Simulation summary

| Compound | Space group | System | Functional | Film n at 419 nm | Film k at 419 nm |
|---|---|---|---|---|---|
| Gd3CuO6 | P-1 | gap: HSE06, wavelength: 419, period: 114, width: 34, height: 172 | r²SCAN+U with the gap of HSE06, with independent particles | 2.68 | 0.60 |